Computed values

SevenNet-0 (machine-learned potential) gives neutral Va_Si (site 4 of 4) in Si (I-43m) (46-atom simulation cell, with respect to the elemental phases) a defect formation energy of 1.76 eV. hybrid DFT (HSE06) gives the (11-20) surface plane of CaCdAsBr (P-6m2) (film thickness 9.6 Å) an IP of 4.90 eV. In experiments on Si0.5Ge0.5 (alloy, amorphous), the optical gap is 1.43 eV (film, hydrogenated a-Si,Ge:H, about 50 at.% Ge, magnetron sputtered, Tauc plot). DFT (PBE) gives As_Ge in ordered Si0.5Ge0.5 (Imm2) (+1.2% (110) epitaxial strain, dopant fraction 1/16) a computed largest spacing between adjacent energy levels near the Fermi level of 0.370 eV and a computed energy gap between occupied and unoccupied states of 0.000 eV. DFT (PBE) gives the (11-20) surface plane of ordered Ga0.25Al0.75P0.5Sb0.5 (R3m) (film thickness 4.2 Å) an avg. NN distance rNN of 2.437 angstrom, a distance between the top and bottom atomic planes of the slab of 3.043 angstrom and a min. internuclear distance of 2.304 angstrom. DFT (PBE) predicts that the (100) surface plane of CaCdF4 (Pmmn) (film thickness 3.9 Å) has a computed lowest direct bandgap of 4.055 eV. DFT (PBEsol) gives ordered Ta0.5Nb0.5N (Pc) a shear sound speed (polycrystalline) of 4.703 km/s and a θD from the mean sound velocity of 702.8 K. PBE+D3(BJ) gives Zr2TiSSe5 (Cm) (remark: doubtful) a N(E) within ~0.2 eV of EF of 0.144 states/eV per atom. PBE+D3 gives the (100) surface of AgLiS (Cmcm) (9.0 Å film) (remark: doubtful: it includes the strain energy of another functional's geometry) a surface energy of 0.57 J m⁻². SevenNet-0 (machine-learned potential) gives HfZrTiGeO8 (I-4) a C44 of 46.14 GPa, a max. Γ phonon freq. (computed cell) of 725.9 1/cm, a Poisson's ratio from the Hill-averaged bulk and shear moduli of 0.378, an isotropic aggregate VP of 6.399 km/s, a shear sound speed (polycrystalline) of 2.838 km/s and a θD from the mean sound velocity of 431.3 K. DFT-LDA gives a sheet of Zr2TiSe6 (C2/m) (2 layers) a N(E) within ~0.2 eV of EF of 0.148 states/eV per atom. SevenNet-0 (machine-learned potential) predicts that the (110) surface plane of double perovskite Ba2ZnMoO6 (film thickness 11.6 Å) has a surface energy of 0.66 J m⁻². DFT (PBE) gives the (010) surface plane of ordered In0.2Ga0.4Al0.4As (Cm) (film thickness 8.2 Å) an avg. NN distance rNN of 2.485 angstrom, a distance between the top and bottom atomic planes of the slab of 6.818 angstrom and a min. internuclear distance of 2.447 angstrom. As measured, BN (cubic, F-43m) has an electron affinity of -0.3 eV. rev-vdW-DF2 predicts that an ultrathin sheet of BN (Fmm2) (5 layers thick) has an EA of 1.76 eV. DFT (PBEsol) gives P_O (next to 1 Fe and 3 La) in La3FeO6 (R3) (site fraction 1/18) an average distance from the dopant site to its 4 nearest neighbors of 2.776 angstrom and an atomic volume change ΔΩ/Ω0 of 6.415 %. hybrid DFT (HSE06) predicts that neutral Va_As (site 1 of 2) in Al6SbAs5 (P31m) (36-atom host supercell) has a computed energy gap between occupied and unoccupied states of 0.000 eV and a maximum spin magnetic moment on a single atom of 0.095 μB. DFT (r2SCAN) gives a thin (110)-oriented layer of CeTe (thickness ≈ 8 Å, Bi substituted for the outermost Ce) a maximum spin magnetic moment on a single atom of 0.860 μB.